Compound; Space group; Case; Method; Remark; Result
bare Ru(0001); -; "reaction [C6H17N2Si]* + HfI4 → I* + [C6H17N2Si]HfI3* at a full inhibitor layer of bis(dimethylamino)dimethylsilane (bound by SiMe2(NMe2)2 → SiC6H17N2* + ½ H2; 1.9 per nm²), 1.57 nm² cell"; r2SCAN+rVV10; not checked against measurements; reaction energy (from the separated reactants to the adsorbed products) -1.32 eV
dried amorphous SiO2, with strained, exposed Si and 1.4 free OH per nm²; -; "I atom (in HfI4; bonded to Hf, and to Si of the surface) of reacted HfI4 (inserted into a surface Si-O bond), coverage 0.69 per nm²"; r2SCAN on r2SCAN+rVV10 geometries; "one small patch, and a learned potential made the glass; the surface is metastable, as it has a lower form; other products may be lower"; "Bader charge of I (ground state) -0.53 e; Bader charge of I (with the core hole, counting its charge) 0.08 e; adsorbate's gain of Bader electrons with the core hole (which overstates the charge transfer) 0.23"
gaseous GeBr3I; -; name: tribromoiodogermane; ωB97M-V without VV10//ωB97X-D3(BJ); not checked against measurements; mean static electronic polarizability 19.4 Å³
w-AlN:B with B at 8.33% of cation sites; -; (0001) thin film under 0% biaxial strain, one quasirandom Al₄₄B₄N₄₈ supercell, monodomain state; DFT-PBEsol; not checked against measurements; "piezoelectric constant e33 1.51 C/m²; piezoelectric constant e31 -0.60 C/m²; piezoelectric constant e15 -0.29 C/m²; piezoelectric constant e31,f of a clamped film -1.06 C/m²"
SiCl₂/Rh(211) adsorption system; -; -; detailed balance with unit sticking on optB88-vdW//rev-vdW-DF2; "the same calculation in rev-vdW-DF2 missed its lab check on binding energies; some starts fell apart, so it may be short-lived"; "log10 of the desorption rate constant in s⁻¹ (200 °C) -21.7; log10 of the desorption rate constant in s⁻¹ (300 °C) -15.0; log10 of the desorption rate constant in s⁻¹ (400 °C) -10.3"
surface dissociation step CH₃CHCH₃* + * → CH₃CCH₃* + H* on Co/Si-terminated CoSi(100); -; -; harmonic transition-state theory on RPBE//rev-vdW-DF2; -; "log10 of the forward rate constant in s⁻¹ (200 °C) 8.0; log10 of the forward rate constant in s⁻¹ (300 °C) 8.8; log10 of the forward rate constant in s⁻¹ (400 °C) 9.5; log10 of the backward rate constant in s⁻¹ (300 °C, per site at unit coverages) 12.4"
H/Si(001)-(2×1), H-covered everywhere but the reaction site; -; reaction AsH3(g) → AsH2* + H* (dissociative adsorption) at the two atoms of one dimer (bare Ge and bare Ge), cell cross-section 2.36 nm² parallel to the surface; transition-state theory on HSE06-D3(BJ)//r2SCAN+rVV10; r2SCAN+rVV10 missed its lab check on barriers; "log10 of the rate constant of crossing the barrier in s⁻¹ (from the adsorbed state, 800 °C) 9.4; log10 of the rate constant of crossing the barrier in s⁻¹ (from the adsorbed state, 1000 °C) 9.9"
wurtzite AlN; P63mc; Ge on Al's site; DFT-r2SCAN; -; "unpaired electrons (charge +1) 0.0; unpaired electrons (charge 0) 1; unpaired electrons (charge -1) 0.0"
a-Al₂O₃ (7.2 OH/nm²); -; reaction OH* + triazole → C2H2N3* + H2O (triazole = 1,2,4-triazole), in-plane cell area 1.11 nm², pressure of the gas 10 Pa; transition-state theory on ωB97M-V//r2SCAN+rVV10; "r2SCAN+rVV10 missed its lab check on sticking probabilities; a lower path may exist; one patch of a glass that a learned potential made; other bonds change too; the slab has a lower form"; "log10 of the reverse rate constant in s⁻¹ (250 °C) 11.3; log10 of the reaction probability per collision (250 °C) -1.9"
InGaZnO4; P2/m; vacancy of O next to a vacancy of Zn, Ga and Zn ordered in rows, charge +1, spin 1/2, on the O site with 2 Ga and 2 Zn at a mean 1.99 Å, about C1 symmetry, nucleus: O with 3 In at 2.21 to 2.22 Å, with the most spin; PBEsol on HSE06 geometries; -; "isotropic ¹⁷O hyperfine coupling a -19.9 MHz; axial ¹⁷O hyperfine coupling b (A∥ = a + 2b) -66.7 MHz; quadrupole coupling eQVzz/h of ¹⁷O -5.54 MHz; net spin on the atom (in its Voronoi cell) 0.463 electrons"
gas-phase oxidative addition Ir(C2H4)Cp + NH3 → IrH(C2H4)(NH2)Cp; -; -; ωB97M-V//ωB97X-D3(BJ); this method missed its lab check on transition metals' reaction enthalpies; "reaction enthalpy at 298 K -74.0 kJ/mol; Gibbs energy of reaction at 100 °C and 1 bar -15.5 kJ/mol; Gibbs energy of reaction at 200 °C and 1 bar 0.0 kJ/mol; Gibbs energy of reaction at 300 °C and 1 bar 15.4 kJ/mol; Gibbs energy of reaction at 400 °C and 1 bar 30.5 kJ/mol"
perovskite-phase SrTiO₃; -; (111)-oriented film under +2% biaxial strain, space group Cc; r2SCAN+rVV10; "not checked against measurements; functionals give different space groups"; "share of O in the valence band edge 0.98; share of Ti in the conduction band edge 0.89; share of O in the conduction band edge 0.07"
Pt2Si; I4/mmm; interstitial N; RPBE; not checked against measurements; "formation energy relative to that of N's most stable site (extreme Pt-rich limit, where a native defect costs no energy) 0.10 eV; formation energy relative to that of N's most stable site (extreme Si-rich limit, where a native defect costs no energy) 1.49 eV; formation energy relative to that of N's most stable site (chemical potentials midway between their two extremes) 0.79 eV"
gas-phase silylation Cu(acac)2 + SiH4 → Cu(SiH3)(acac) + Hacac; -; Hacac: acetylacetone (enol), acac: acetylacetonate; transition-state theory with Eckart tunneling on ωB97M-V//ωB97X-D3(BJ); not checked against measurements; "log10 of the reaction probability per collision (100 °C, high-pressure limit) -24.2; log10 of the reaction probability per collision (200 °C, high-pressure limit) -19.8; log10 of the reaction probability per collision (300 °C, high-pressure limit) -16.9; log10 of the reaction probability per collision (400 °C, high-pressure limit) -14.8"
Sb–W pair (neutral atoms, isolated); -; lowest electronic state obtained, classical binary collision, repulsive part of the potential only, energy in the centre-of-mass frame; scalar-relativistic Hartree-Fock; not checked against measurements; "momentum-transfer cross section (at 100 eV) 5.85 Å²; momentum-transfer cross section (at 300 eV) 3.70 Å²; momentum-transfer cross section (at 1000 eV) 2.10 Å²; momentum-transfer cross section (at 3000 eV) 1.18 Å²"
gas-phase reaction Al(N(CH3)2)2(dmap) → Al(CH3N(CH2)CH2CH(CH3)O)(N(CH3)2) + HN(CH3)2; -; dmap: 1-dimethylamino-2-propoxide; ωB97M-V//PBE0-D3(BJ); not checked against measurements; reaction enthalpy at 298 K 191.3 kJ/mol
reaction Ru(CO)* → Ru* + CO* on Ru/Si-terminated CsCl-type RuSi(110); -; -; r2SCAN+rVV10//rev-vdW-DF2; the same calculation in rev-vdW-DF2 missed its lab check; activation barrier from the adsorbed reactant 0.52 eV
Ni₃Si; No. 221; Ni monovacancy; PBEsol + dilute-defect thermodynamics; not checked against measurements; effective formation energy at low temperature (stoichiometric crystal) 1.58 eV
HCO* → CH* + O* on the Si-terminated tetragonal WSi₂(112) surface; -; -; harmonic transition-state theory on RPBE//rev-vdW-DF2; -; "log10 of the forward rate constant in s⁻¹ (200 °C) 5.7; log10 of the forward rate constant in s⁻¹ (300 °C) 7.1; log10 of the forward rate constant in s⁻¹ (400 °C) 8.0"
the gas-phase dissociative ionization e⁻ + GaH2(SMe) → GaH2 + SMe⁺ + 2 e⁻; -; -; PBE0-D3(BJ)//ωB97X-D3(BJ); not checked against measurements; thermochemical threshold energy at 0 K 12.60 eV
interstitial O in amorphous In-Ga-Zn oxide (In:Ga:Zn = 1:4:1); -; charge -2, as an oxide ion, with O bonded to Ga at 1.95 Å, Zn at 1.99 Å, Ga at 2.03 Å, Ga at 2.10 Å; DFT-r2SCAN; a learned potential made the glass; "highest harmonic wavenumber of the defect's atoms, with the host held 532 cm-1; Bader charge of that O -1.32 e"
a-InGaO (In:Ga = 1:1); -; O atom (bonded to 1 In and 2 Ga at 1.84 to 2.32 Å), no defects, quench #3; DFT-r2SCAN; "such values missed their lab check; a learned potential made the glass"; "quadrupole coupling C_Q of ¹⁷O 5.30 MHz; field-gradient asymmetry η 0.13"
gaseous C2H3Cl; -; name: chloroethylene; r2SCAN-D4//ωB97X-D3(BJ); "not checked against measurements; not a one-electron transition, so may not be a spectrum's first strong band; the ion is at best metastable"; anion vertical detachment energy (the anion is in loosely held pieces) 3.53 eV
lanthanum-doped wurtzite AlN, 8.33% of cation sites, column-ordered along the c direction; -; unstressed, Al₄₄La₄N₄₈ simulation cell, polarization switching of 48 f.u. along the lowest unconstrained path identified; r2SCAN+rVV10; not checked against measurements; switching barrier 77.0 meV per formula unit